DFT results

compound & case & method & remark & initial-state O 1s binding-energy shift (relative to its element's mean in the defect-free film) [eV] & initial-state O 1s binding-energy shift (relative to the same atom without the defect) [eV] \\
\hline
low-density amorphous InGaZnO$_{4}$ (4.75 g/cm³) & O atom (bonded to 1 In and 2 Ga; 3.32 Å from the defect) at an O vacancy (charge 0; the missing O was bonded to 3 In and 1 Ga; nearest metals In at 2.0 Å, Ga at 2.0 Å, In at 2.2 Å, In at 2.5 Å and Zn at 3.5 Å) & r2SCAN meta-GGA & not checked against measurements; a learned potential made the glass; with the core hole its sign may differ & -0.24 & -0.11 \\